Simulation summary

## the reaction RhCl3* + B* → RhCl2* + BCl* on Rh(111) precovered with 23.8 B per nm², 1.01 nm² cell
RPBE//rev-vdW-DF2 results
remark: the layer has a lower arrangement that the search missed; the barrier may be too high, as the path starts above the reactants' lowest state; the surface itself rearranges; the layer rearranges into a lower form than its reference; the clean surface's value is doubtful
ΔE_TS relative to the clean surface (gas-phase reference for both): -0.93 eV

## aqueous SiF3-OSi(OH)3 + F⁻ reaction (Si–O cleavage, SiO2 cluster model), +1 explicit H2O, [etchant] = 1 M, associative route
ωB97M-V/SMD//B3LYP-D4 results
remark: this method missed its lab check; with so few waters the barrier may be far off
ΔE‡_elec(gas) contribution to ΔG‡ (25 °C): 57.0 kJ mol⁻¹
continuum solvation contribution to the Gibbs energy of activation at 25 °C: 14.3 kJ mol⁻¹
vibrational zero-point term in the activation Gibbs energy at T = 25 °C: -7.5 kJ mol⁻¹
thermal enthalpy part of the Gibbs energy barrier at 25 °C: -4.6 kJ mol⁻¹
activation entropy term −TΔS‡ at 25 °C: 11.2 kJ mol⁻¹

## single Zr atom adsorbed at an A-type, square-microfaceted step of Co(0001)
RPBE results
d_NN(Co) at the step foot: 2.46 angstrom
net Bader charge at the bottom of the step: 1.13 e
Hirshfeld spin moment, absolute value, at the step's foot: 0.76 Bohr magnetons

## amorphous In-Ga oxide (In:Ga = 1:2), Ga atom (bonded to 5 O; 2.95 Å from the defect) at an O vacancy with one H 3.4 Å away (charge +1; as H on metal; the missing O was bonded to 1 In and 3 Ga; the metals nearest to the vacant site are Ga at 1.8 Å, Ga at 2.0 Å, Ga at 2.2 Å, In at 2.7 Å and Ga at 3.3 Å)
HSE06 on r2SCAN geometries results
remark: such values missed their lab check; a learned potential made the glass
quadrupole interaction constant C_Q of the ⁷¹Ga nucleus: 11.6 MHz

## gas-phase conversion of Sn(CH3O)2(CH3)2 to Sn(CH3O)3(CH3) via protonolysis by CH3OH with release of CH4
transition-state theory with Eckart tunneling on ωB97M-V//ωB97X-D3(BJ) results
remark: this method missed its lab check on rates
log10(k_∞/k_coll) at 100 °C: -22.1
log10(k_∞/k_coll) at 200 °C: -18.7
log10(k_∞/k_coll) at 300 °C: -16.4
log10(k_∞/k_coll) at 400 °C: -14.7

## amorphous In-Ga-Zn oxide (In:Ga:Zn = 1:3:2), O atom (bonded to 2 Ga and 1 Zn; 3.47 Å from the defect) at interstitial H (charge -1; as a hydroxyl; nearest metals Ga at 2.4 Å, Zn at 2.4 Å, In at 2.7 Å, Ga at 3.0 Å and Ga at 3.0 Å)
DFT-r2SCAN results
remark: such values missed their lab check; a learned potential made the glass; metals trap two of the electrons, and in HSE06 such forms are almost never as stable as charge +1
¹⁷O quadrupolar coupling constant C_Q: 6.06 MHz
η (EFG): 0.49

## single Y adatom on 1L-MoTe2
HSE06//r2SCAN+rVV10 results
remark: the same calculation in r2SCAN+rVV10 missed its lab check on barriers
E_a for hopping along the fast-diffusion direction: 0.214 eV

## the gas-phase ligand exchange Pt(MeCp)(CH3)3 + SiH(CH3)3 → PtH(MeCp)(CH3)2 + Si(CH3)4
ωB97X-D3(BJ) results
ΔS of reaction at 1 bar and 298 K: -7.1 J/(mol K)
zero-point energy difference (products minus reactants): 0.6 kJ mol⁻¹

## hexagonal Pd2Si in P-62m, No. 189, Mo diffusion via vacancies, on the Pd sublattice, in a pair with one Pd vacancy
PBEsol on r2SCAN geometries results
remark: not checked against measurements
E_b(solute–vacancy), with E_b > 0 for attraction: 0.20 eV

## cubic Y2O3 in Ia-3, Al on Y's site next to interstitial O, charge +2, C1 symmetry, local vibrational mode: the 2nd highest of 3
DFT-r2SCAN results
fraction of the mode's kinetic energy localized on the defect's O atom: 0.29
modal KE fraction (O neighbor, 1.45 Å from defect O): 0.15
modal KE fraction (O neighbor, 1.46 Å from defect O): 0.14
fraction of the mode's kinetic energy localized on the defect's Al atom: 0.13
kinetic energy distribution (KED) fraction for the more strongly contributing of 2 O atoms located 1.84 Å from the defect Al: 0.05
fraction of the mode's kinetic energy on an O atom 1.84 Å from the defect's Al (smaller fraction of 2 such atoms): 0.05

## amorphous gallium-zinc oxide (1:2 Ga:Zn), O atom (bonded to 1 Ga and 2 Zn; 3.19 Å from the defect) at an O vacancy with one H 2.6 Å away (charge -1; as H on metal; the missing O was bonded to 4 Zn; the metals nearest to the vacant site are Zn at 1.5 Å, Zn at 1.6 Å, Zn at 1.8 Å, Zn at 2.1 Å and Zn at 3.5 Å)
DFT-r2SCAN results
remark: not checked against measurements; a learned potential made the glass; metals trap two of the electrons, and in HSE06 such forms are almost never as stable as charge +1; without the cell's charged background, about 0.2 eV higher per unit of positive charge; with the core hole its sign may differ
O 1s binding energy shift in the initial-state approximation, relative to the O mean in the pristine film: 0.01 eV
initial-state O 1s core-level shift (CLS) from the same atom's binding energy in the pristine structure: -0.08 eV

## orthorhombic TiSi2 in Cmcm, No. 63, isolated [001] wire in vacuum, 0.78 nm in diameter,, Ti4Si8 per period, 12 atoms in total
RPBE on rescaled r2SCAN geometries results
density of states at the Fermi level: 0.807 states/(eV atom)

## fluorine-terminated bixbyite-type In2O3(111) with a F surface density of 3.4 nm⁻², ligand transfer F* + SOCl2 → Cl* + SOFCl, which hands Cl to a top In atom (originally bonded to 3 O and 3 F), cell area 1.78 nm²
transition-state theory on rev-vdW-DF2//r2SCAN+rVV10 results
remark: r2SCAN+rVV10 missed its lab check on barriers; a higher saddle may lie on the way; the barrier may be largely the molecule's release from another site; the products lie above the transition state; the reagent may bind far more strongly at the surface's O
log10(k/s⁻¹) from the adsorbed state at 150 °C: -2.4
log10(k/s⁻¹) from the adsorbed state at 250 °C: 0.4
log10(k/s⁻¹) from the adsorbed state at 350 °C: 2.4

## amorphous Ga-Zn oxide (Ga:Zn = 2:1), Ga atom (with a share of the trapped electrons; neighbours O at 1.83, 1.83 and 2.00 Å; nearest metal Ga at 2.42 Å; 1.48 Å from the defect) at an O vacancy with one H 3.6 Å away (charge -1; as H on metal; the missing O was bonded to 2 Ga and 1 Zn; the metals nearest to the vacant site are Ga at 1.5 Å, Ga at 1.6 Å, Zn at 2.1 Å, Ga at 3.2 Å and Ga at 3.2 Å)
HSE06 on r2SCAN geometries results
remark: such values missed their lab check; a learned potential made the glass; metals trap two of the electrons; includes a lasting rearrangement of the glass
quadrupole interaction constant C_Q of the ⁷¹Ga nucleus: 27.8 MHz
η (EFG): 0.82

## amorphous In-Ga oxide (In:Ga = 3:1), O atom (bonded to 1 In and 2 Ga at 1.88 to 2.23 Å), defect-free, quenched sample 5
r2SCAN with semicore states results
remark: such values missed their lab check; a learned potential made the glass
¹⁷O quadrupolar coupling constant C_Q: 4.60 MHz

## amorphous Ga-Zn oxide (Ga:Zn = 1:5), O atom (bonded to 4 Zn at 1.96 to 2.05 Å) (the lower in coupling of 2 such), defect-free, quenched sample 6
LAK on r2SCAN geometries results
remark: such values missed their lab check; a learned potential made the glass; the sign means little, as η is near 1
¹⁷O quadrupolar coupling constant C_Q: -2.04 MHz